{"compound": "tetragonal TlInSe2", "space_group": "I4/mcm", "lab value": "band gap = 1.2 eV (indirect)", "method": "HSE06@PBE", "calculated bandgap [eV]": 1.12}
{"compound": "trigonal V3Ti3Al2C4 (vanadium titanium aluminum carbide)", "space_group": "#156", "system": "+2.25% shear strain between [0001] and [1-100]", "method": "PBE", "calculated bandgap [eV]": 0.00}